Simulation summary

Calculations on Ti on Si's site in diamond cubic Si in Fd-3m (charge -1, spin 1/2, about D2d symmetry, nucleus: Si with 4 Si at 2.35 to 2.36 Å, 5.95 Å from the atom with the most spin, mean of 4 alike) with PBEsol on HSE06 geometries (remark: sensitive to the k-mesh; the isotropic part lacks core polarization) yield an isotropic part of the ²⁹Si hyperfine tensor of 1.01 MHz and a ²⁹Si anisotropic hyperfine parameter b (with A∥ = a + 2b) of 0.15 MHz.